First-principles data

a learned potential, on a structure that the potential relaxed and DFT didn't gives AlV8Zn (P4/mmm, #123) a volume by a learned potential, on a structure that it relaxed and DFT didn't of 13.85 Å³ per atom, a formation energy by a learned potential, on a structure that it relaxed and DFT didn't of -0.057 eV per atom and an energy above rivals by a learned potential, on a structure that it relaxed and DFT didn't of 24 meV per atom.